Te substituting for Se (site 1 of 6) in a sheet of WMo4S4Se6 (1 in 12) was studied in HISS (remark: doubtful), where its ionization energy equals 6.2 eV.

The (11-20) face of CoCuS$_{2}$ (R-3m, #166) (8.3 Å film) was studied in HISS, where its ionization energy equals 6.5 eV.